Computed values

r2SCAN+rVV10//rev-vdW-DF2 run on N2O* → NO* + N* on Ir(111) precovered with 7.8 Cl/nm², surface cell area 1.03 nm² (remark: the same calculation in rev-vdW-DF2 missed its lab check on clean surfaces' barriers; the layer rearranges into a higher form than its reference, and a lower one may exist; the search may have missed a lower arrangement of the layer; an earlier saddle may be higher) finished: activation energy of the reverse reaction from the separately adsorbed products = 1.65 eV
RPBE//rev-vdW-DF2 run on SiH4* → SiH3* + H* on Co/Si-terminated CoSi(100) with 3.4 preadsorbed CH2CHCH2 per nm², surface cell area 1.17 nm² (remark: the layer rearranges into a higher form than its reference, and a lower one may exist) finished: activation energy of the reverse reaction from the separately adsorbed products = 0.22 eV, apparent activation barrier, referenced to the gas-phase reactant = 0.36 eV
RPBE//rev-vdW-DF2 run on reaction SiH3Cl* → SiH3* + Cl* on Si-terminated IrSi(011) (axes b < a < c) precovered with 2.5 CH2CHCH2 per nm², surface cell area 1.57 nm² (remark: the saddle has no imaginary mode on a rigid slab; the layer rearranges into a higher form than its reference, and a lower one may exist; the saddle is mainly another motion than the bond's breaking; further bonds break past the saddle) finished: activation energy of the reverse reaction from the separately adsorbed products = 1.97 eV, apparent activation barrier, referenced to the gas-phase reactant = 1.16 eV
RPBE//rev-vdW-DF2 run on surface reaction SiH2I2* → SiH2I* + I* on CsCl-type RuSi (110), Ru/Si-terminated, carrying 5.1 I per nm² beforehand, surface cell area 0.97 nm² (remark: the barrier may be too low, as DFT didn't follow the whole path) finished: activation energy of the reverse reaction from the separately adsorbed products = 1.15 eV, apparent activation barrier, referenced to the gas-phase reactant = 2.06 eV
rev-vdW-DF2 run on the reaction HCOOH* → HCOO* + H* on Ru(10-15) precovered with 1.8 (EtCp) per nm², 1.69 nm² cell (remark: this method missed its lab check on clean surfaces' barriers) finished: activation energy of the reverse reaction from the separately adsorbed products = 1.88 eV
r2SCAN+rVV10//rev-vdW-DF2 run on surface reaction SiH4* → SiH3* + H* on silicon-terminated NbSi2(10-12) precovered with 3.9 N(CH3)2/nm², surface cell area 1.53 nm² (remark: the same calculation in rev-vdW-DF2 missed its lab check on clean surfaces' barriers; the layer rearranges into a higher form than its reference, and a lower one may exist) finished: activation energy of the reverse reaction from the separately adsorbed products = 0.65 eV, transition-state energy relative to that on the clean surface, both referenced to the gas phase = 0.53 eV
RPBE//rev-vdW-DF2 run on reaction AlH(CH3)2* → Al(CH3)2* + H* on Al-terminated γ-TiAl(110) precovered with 4.4 N(CH3)2 per nm², surface cell area 1.37 nm² (remark: the layer rearranges into a higher form than its reference, and a lower one may exist) finished: activation energy of the reverse reaction from the separately adsorbed products = 1.14 eV, apparent activation barrier, referenced to the gas-phase reactant = 0.84 eV, transition-state energy relative to that on the clean surface, both referenced to the gas phase = 1.65 eV
r2SCAN+rVV10//rev-vdW-DF2 run on SiH2I2* → SiHI2* + H* on Br-precovered, Si-terminated tetragonal MoSi2(112) (6.5 Br/nm²), surface cell area 1.24 nm² (remark: the same calculation in rev-vdW-DF2 missed its lab check on clean surfaces' barriers; the surface itself rearranges; the layer rearranges into a higher form than its reference, and a lower one may exist; the layer has a lower arrangement that the search missed) finished: activation energy of the reverse reaction from the separately adsorbed products = 1.48 eV
RPBE//rev-vdW-DF2 run on surface reaction N2O_ads → N2_ads + O_ads on Mo(110) with 2.7 × 10¹⁴ cm⁻² of preadsorbed CH2CHCH2, surface cell area 1.12 nm² finished: activation energy of the reverse reaction from the separately adsorbed products = 3.02 eV, apparent activation barrier, referenced to the gas-phase reactant = -1.97 eV
optB88-vdW//rev-vdW-DF2 run on dissociation of adsorbed Si2H6 into adsorbed SiH3SiH2 and H on Ni/Si-terminated NiSi(111) with 6.9 preadsorbed Cl atoms per nm², surface cell area 1.16 nm² (remark: the same calculation in rev-vdW-DF2 missed its lab check on clean surfaces' barriers; the layer rearranges into a higher form than its reference, and a lower one may exist; the surface itself rearranges) finished: activation energy of the reverse reaction from the separately adsorbed products = 0.66 eV
r2SCAN+rVV10//rev-vdW-DF2 run on surface reaction HCl(ads) → Cl(ads) + H(ads) on tetragonal WSi2(112) (Si-terminated, F precoverage 12.1 nm⁻²), surface cell area 1.24 nm² (remark: the same calculation in rev-vdW-DF2 missed its lab check on clean surfaces' barriers; the surface itself rearranges; the layer rearranges into a higher form than its reference, and a lower one may exist; the layer has a lower arrangement that the search missed; the search may have missed a lower arrangement of the layer; may include a further rebuilding of the surface; the saddle is mainly another motion than the bond's breaking) finished: activation energy of the reverse reaction from the separately adsorbed products = 2.08 eV
optB88-vdW//rev-vdW-DF2 run on decomposition of surface-bound Si3H8 to surface-bound SiH3SiH2SiH2 and H on Si-terminated PtSi(011) (b < a < c) bearing an Si precoverage of 15.8 per nm², surface cell area 1.58 nm² (remark: the same calculation in rev-vdW-DF2 missed its lab check on clean surfaces' barriers; the surface itself rearranges; the layer rearranges into a lower form than its reference; an adsorbed state may be short-lived; the search may have missed a lower arrangement of the layer) finished: activation energy of the reverse reaction from the separately adsorbed products = 2.37 eV
r2SCAN+rVV10//rev-vdW-DF2 run on decomposition of AlI* to Al* and I* on the (110) surface of CoAl, Al/Co-terminated and precovered with 5.5 P per nm², surface cell area 0.91 nm² (remark: the same calculation in rev-vdW-DF2 missed its lab check on clean surfaces' barriers; the energy of spin polarization is rev-vdW-DF2's; the slab's lower magnetic state isn't used) finished: activation energy of the reverse reaction from the separately adsorbed products = 0.46 eV
r2SCAN+rVV10//rev-vdW-DF2 run on dissociation CH2CO* → CH2* + CO* on the Si-terminated RhSi(011) surface (MnP structure, axis setting b < a < c) precovered with 15.2 Si atoms per nm², surface cell area 1.58 nm² (remark: the same calculation in rev-vdW-DF2 missed its lab check on clean surfaces' barriers; an adsorbed state may be short-lived; the surface itself rearranges) finished: activation energy of the reverse reaction from the separately adsorbed products = 1.70 eV
r2SCAN+rVV10//rev-vdW-DF2 run on reaction Al(CH3)3* → Al(CH3)2* + CH3* on Al-terminated RuAl(100) precovered with 1.9 chd per nm², 1.61 nm² cell, chd: 1,3-cyclohexadiene (remark: the same calculation in rev-vdW-DF2 missed its lab check on clean surfaces' barriers; the program warned about an electronic state) finished: activation energy of the reverse reaction from the separately adsorbed products = 0.75 eV
rev-vdW-DF2 run on Langmuir–Hinshelwood step H2* + F* → HF* + H* on the (111) surface of Rh precovered with 11.9 F per nm², surface cell area 1.01 nm² (remark: this method missed its lab check on clean surfaces' barriers; an adsorbed state may be short-lived) finished: activation energy of the reverse reaction from the separately adsorbed products = 1.92 eV
RPBE//rev-vdW-DF2 run on Si2H6(ads) → SiH3SiH2(ads) + H(ads) on TaSi2(10-12) (Si termination, I precoverage 6.5 nm⁻²), surface cell area 1.53 nm² (remark: the surface itself rearranges; an adsorbed state may be short-lived; the layer rearranges into a higher form than its reference, and a lower one may exist; the search may have missed a lower arrangement of the layer) finished: activation energy of the reverse reaction from the separately adsorbed products = 0.27 eV
RPBE//rev-vdW-DF2 run on dissociation of adsorbed SiH2I2 into SiH2I* and I* on Ni-terminated δ-Ni2Si(100) (lattice parameters b < a < c) bearing 5.7 Cl atoms per nm², surface cell area 1.05 nm² finished: activation energy of the reverse reaction from the separately adsorbed products = 1.42 eV, apparent activation barrier, referenced to the gas-phase reactant = 0.47 eV, transition-state energy relative to that on the clean surface, both referenced to the gas phase = 1.55 eV
rev-vdW-DF2 run on surface reaction HCN(a) → CN(a) + H(a) on the Si termination of Mo3Si(110) in the presence of 17.7 preadsorbed Si atoms per nm², surface cell area 1.35 nm² (remark: this method missed its lab check on clean surfaces' barriers; the surface itself rearranges; the layer rearranges into a lower form than its reference; the search may have missed a lower arrangement of the layer; the saddle is mainly another motion than the bond's breaking) finished: activation energy of the reverse reaction from the separately adsorbed products = 0.97 eV
r2SCAN+rVV10//rev-vdW-DF2 run on NiCl2* → NiCl* + Cl* on Al/Ni-terminated NiAl(110) with 7.5 preadsorbed CH3 per nm², surface cell area 0.94 nm² (remark: the same calculation in rev-vdW-DF2 missed its lab check on clean surfaces' barriers; the layer rearranges into a lower form than its reference; an adsorbed state may be short-lived; the layer has a lower arrangement that the search missed; the saddle has no imaginary mode on a rigid slab; the layer rearranges into a higher form than its reference, and a lower one may exist; the barrier may be too low, as DFT didn't follow the whole path) finished: activation energy of the reverse reaction from the separately adsorbed products = 1.67 eV
RPBE//rev-vdW-DF2 run on the reaction CuI* → Cu* + I* on Al-terminated θ-CuAl2(001) precovered with 6.8 I per nm², 1.46 nm² cell (remark: the surface itself rearranges; an adsorbed atom has sunk below the surface; an adsorbed state may be short-lived; the saddle has no imaginary mode on a rigid slab; the saddle is mainly another motion than the bond's breaking; a reactant or product has no intact minimum) finished: activation energy of the reverse reaction from the separately adsorbed products = 0.20 eV
rev-vdW-DF2 run on the reaction Si3H8* → SiH3SiHSiH3* + H* on Si-terminated CoSi2(111) precovered with 3.6 CO per nm², 1.12 nm² cell (remark: this method missed its lab check on clean surfaces' barriers; an adsorbed state may be short-lived) finished: activation energy of the reverse reaction from the separately adsorbed products = 1.16 eV
r2SCAN+rVV10//rev-vdW-DF2 run on C54-TiSi2(111) surface step SiH2Cl2(a) → SiHCl2(a) + H(a) (Si-terminated, 4.4 CH3CH(CH3)O/nm² preadsorbed), surface cell area 1.36 nm² (remark: the same calculation in rev-vdW-DF2 missed its lab check on clean surfaces' barriers; the surface itself rearranges; the layer rearranges into a higher form than its reference, and a lower one may exist; an adsorbed state may be short-lived; the layer has a lower arrangement that the search missed; counts from the reactant's rearranged layer; the top may be too high, as its layer is in a higher form than the reactant's; the search may have missed a lower arrangement of the layer; getting through the layer probably has a higher barrier) finished: activation energy of the reverse reaction from the separately adsorbed products = 0.70 eV